Computed values

PBE gives CsCl-type NiMn (keeping the NiTi lattice) a N(E) within ~0.2 eV of E_F of 0.742 states/eV per atom, a mean Fermi velocity ⟨v_F⟩ of 3.416 10⁵ m/s, a spin polarization P close to the Fermi level of -53.60 % and a largest local spin magnetic moment μ_spin of 3.648 μ_B.

LDA predicts that GeBiSbTe4 [R-3m] (uniaxial strain ε = +2% along [1-100]) (remark: doubtful: the gap is so narrow that the bands may be inverted) has a m_h* (harmonic average over directions) of 0.072 mₑ.

PET-MAD-S 1.6 (machine-learned potential) gives TaNbN2 [Pmmn] (remark: without LO-TO splitting) a maximum zone-center phonon frequency (no LO-TO splitting) of 558 cm^-1.

PBE predicts that Hg2Zn6S7Se [P3m1] (-2% (11-20) biaxial strain) has a lattice constant a of 3.913 Å, a c-axis lattice parameter of 25.63 Å, a theoretical density of 5.256 g cm⁻³, a ⟨d_NN⟩ of 2.365 Å, a shortest bond length from S to its first coordination sphere of 2.322 Å and a d_max from S to its first coordination shell of 2.540 Å.

PBE+U predicts that BaCdCr4O8 [Imm2] has a volume of 14.4 A^3/atom.

PBEsol gives Zr3CN [R-3] (uniaxial strain ε = -0.8% along [0001]) a N(E) within ~0.2 eV of E_F of 0.729 states/eV per atom, a total energy per atom referenced to zero strain of 0.852 meV per atom and a uniaxial stress (+ tensile, − compressive) of -2.318 GPa.

PBEsol predicts that MoPt5 [Cm] has a N(E) within ~0.2 eV of E_F of 1.022 states/eV per atom.

LDA predicts that RuSi2 [Fm-3m] (keeping the CoSi2 lattice) (remark: without LO-TO splitting) has a maximum zone-center phonon frequency (no LO-TO splitting) of 405 cm^-1.